Simulation summary

GFN1-xTB (tight binding) run on MnP-type NiSi, (100) biaxial strain, ε = +1% (remark: doubtful: it relaxed to a cell whose proportions differ from the given one's by over 8%) finished: E_strained − E_unstrained = 1.145 meV atom⁻¹, mean in-plane stress σ_∥ (positive = tensile) = 0.814 GPa
PET-OMat-S (machine-learned potential) run on body-centered cubic Ta, uniaxial strain ∥ [111]: -1.2% finished: E_strained − E_unstrained = 0.849 meV atom⁻¹, uniaxial stress (tension positive) = -1.229 GPa
r2SCAN run on YSc5WO12 (No. 1), (001) biaxial strain, ε = +2% finished: E_strained − E_unstrained = 8.250 meV atom⁻¹, mean in-plane stress σ_∥ (positive = tensile) = 5.445 GPa
PET-MAD-S 1.6 (machine-learned potential) run on RbLiGeF6 (No. 149), shear strain of +2.4% between the [0001] and [1-100] directions finished: E_strained − E_unstrained = 0.451 meV atom⁻¹, shearing stress (τ) = 0.391 GPa
rev-vdW-DF2 run on BaCu2GeSe4 (No. 23), (001) biaxial strain, ε = +0.75% finished: E_strained − E_unstrained = 0.596 meV atom⁻¹, mean in-plane stress σ_∥ (positive = tensile) = 0.483 GPa
PBEsol run on InGa3P3Sb (No. 6), shear strain of +4.5% between the [010] and [100] directions finished: E_strained − E_unstrained = 5.433 meV atom⁻¹, shearing stress (τ) = 1.670 GPa
MACE-MPA-0 (machine-learned potential) run on CdGeP2 chalcopyrite, (110) biaxial strain, ε = -1% finished: E_strained − E_unstrained = 1.461 meV atom⁻¹, mean in-plane stress σ_∥ (positive = tensile) = -1.009 GPa
r2SCAN run on pseudocubic Si3P4 (No. 215), (110) biaxial strain, ε = -0.75% finished: E_strained − E_unstrained = 1.310 meV atom⁻¹, mean in-plane stress σ_∥ (positive = tensile) = -1.468 GPa
r2SCAN run on Ag2TeI4 (I4/m), -1.6% biaxial strain in the (100) plane finished: E_strained − E_unstrained = 1.771 meV atom⁻¹, mean in-plane stress σ_∥ (positive = tensile) = -0.484 GPa
HSE06 run on Ga2Al4N3As3 (No. 8), uniaxial strain ∥ [100]: -0.8% finished: E_strained − E_unstrained = 0.379 meV atom⁻¹, uniaxial stress (tension positive) = -0.970 GPa
MACE-MPA-0+D3(BJ) (machine-learned potential) run on Mg2CdZnO4 (No. 8), (001) biaxial strain, ε = -0.5% finished: E_strained − E_unstrained = 0.273 meV atom⁻¹, mean in-plane stress σ_∥ (positive = tensile) = -0.672 GPa
r²SCAN+D3(BJ) run on TiP2O6F2 (No. 164), (0001) biaxial strain, ε = -0.75% finished: E_strained − E_unstrained = 1.167 meV atom⁻¹, mean in-plane stress σ_∥ (positive = tensile) = -1.981 GPa
r2SCAN run on K2MgH3F (Immm), +2% biaxial strain in the (001) plane, other dimensions held finished: E_strained − E_unstrained = 2.996 meV atom⁻¹, mean in-plane stress σ_∥ (positive = tensile) = 1.469 GPa
PBEsol run on Li2PbGeS4 (I-42m), +1.2% uniaxial strain along [001] finished: E_strained − E_unstrained = 0.323 meV atom⁻¹, uniaxial stress (tension positive) = 0.413 GPa
PET-OMAD-S (machine-learned potential) run on rhombohedral Ba2BiSbO6, ε_biax = +2% in the (0001) plane, all other strains zero finished: E_strained − E_unstrained = 10.86 meV atom⁻¹, mean in-plane stress σ_∥ (positive = tensile) = 5.293 GPa
MACE-MPA-0 (machine-learned potential) run on Ba10CaLa (I4/mmm), +2% biaxial strain in the (100) plane finished: E_strained − E_unstrained = 3.413 meV atom⁻¹, mean in-plane stress σ_∥ (positive = tensile) = 0.464 GPa
PET-MAD-S 1.6 (machine-learned potential) run on ordered Hf0.5Ti0.5Au (No. 99), (001) biaxial strain, ε = -2.25% finished: E_strained − E_unstrained = 9.433 meV atom⁻¹, mean in-plane stress σ_∥ (positive = tensile) = -3.651 GPa
r2SCAN run on LaYTl2S4 (P2/m), +2.4% biaxial strain in the (001) plane, other dimensions held finished: E_strained − E_unstrained = 10.88 meV atom⁻¹, mean in-plane stress σ_∥ (positive = tensile) = 2.496 GPa
SevenNet-l3i5 (machine-learned potential) run on Cu2SiS3 (No. 36), uniaxial strain ∥ [100]: +1% finished: E_strained − E_unstrained = 0.445 meV atom⁻¹, uniaxial stress (tension positive) = 0.803 GPa
PBEsol run on CaPdAl6 (No. 123), (001) biaxial strain, ε = -1.6% (remark: doubtful) finished: E_strained − E_unstrained = 3.040 meV atom⁻¹
r²SCAN+rVV10 run on Ti2NbV2Fe (No. 12), (100) biaxial strain, ε = -1.5% finished: E_strained − E_unstrained = 5.901 meV atom⁻¹, mean in-plane stress σ_∥ (positive = tensile) = -4.184 GPa
r²SCAN+D3(BJ)-ATM run on SrCO3 (No. 160), [1-100] axis strained by +2%, remaining dimensions unchanged finished: E_strained − E_unstrained = 2.427 meV atom⁻¹, uniaxial stress (tension positive) = 2.988 GPa
PET-OMat-S+D3(BJ) (machine-learned potential) run on Cd2Zn3S2Te3 (No. 160), ε_biax = +2.4% in the (0001) plane, all other strains zero finished: E_strained − E_unstrained = 10.67 meV atom⁻¹, mean in-plane stress σ_∥ (positive = tensile) = 2.491 GPa
PBEsol run on Mg2Zn3CdS2Se4 (P1), -4.5% biaxial strain in the (100) plane, other dimensions held finished: E_strained − E_unstrained = 43.97 meV atom⁻¹, mean in-plane stress σ_∥ (positive = tensile) = -7.323 GPa